* triclinic C8H12O4 (space group #2), P = 8 GPa: HSE06+D3(BJ) computed smallest valence-to-conduction band gap at the same k-point 4.859 eV, hole effective mass (harmonic mean over directions) 1.780 m₀
* hexagonal NaInSbH (space group #186): r2SCAN-L conduction-band effective mass 0.09 m₀
* rhombohedral Rb3K2AuSb2 (space group #166): DD-RSH-CAM+SOC computed energy band gap 1.58 eV
* monoclinic Ag6AsPS8 (space group #6): PET-OMAD-S (machine-learned potential) (remark: without LO-TO splitting) highest optical phonon frequency at Γ 498 cm-1
* orthorhombic BaSrZr2O6 (space group #25): DFT (PBEsol) D_calc 5.806 g/cm³, avg. NN distance r_NN 2.212 angstrom, a 4.156 angstrom, unit-cell parameter b 8.305 angstrom, unit cell dimension c 4.172 angstrom, mean distance d_avg of the 6 nearest atoms from the Zr site 2.082 angstrom
* trigonal MgCdSe2 (space group #164): MACE-MPA-0 (machine-learned potential) average volume per atom 22.5 Å^3/atom
* BaFe2SnO6 (space group P4/mmm): r2SCAN+SOC (remark: doubtful) average DOS within approximately ±0.2 eV of the Fermi level 0.343 states/eV per atom
* tetragonal SrAuGa6 (space group #123): DFT (PBEsol) bulk elastic modulus 68 GPa
* cubic Y2Si2O7 (space group #227), +1% uniaxial deformation along [110]: SCAN computed smallest valence-to-conduction band gap at the same k-point 5.617 eV
* orthorhombic IrCo6Ni5 (space group #65): N12 (remark: doubtful: it includes the strain energy of another functional's geometry) enthalpy of formation 0.02 eV per atom
* PdCu2Ag (space group P4/mmm): HSE12s lowest Γ-point phonon frequency excluding acoustic modes (imaginary reported as negative) 98.76 cm-1
* trigonal Cs3RbK2Bi2 (space group #156): DFT (r2SCAN) average volume per atom 52.6 Å^3/atom
* cubic TaPd12 (space group #204): EAM (force field) (remark: without LO-TO splitting) highest optical phonon frequency at Γ 203 cm-1
* orthorhombic Ta3W2Nb3 (space group #44): DFT (r2SCAN) enthalpy of formation -0.02 eV per atom
* rhombohedral Sc4RuCu2Zn (space group #166): hybrid DFT (HSE06) average DOS within approximately ±0.2 eV of the Fermi level 0.513 states/eV per atom
* Fe3Ni (space group Cmmm): EAM (force field) (remark: doubtful: it relaxed to a cell whose proportions differ from the given one's by over 8%) average volume per atom 11.7 Å^3/atom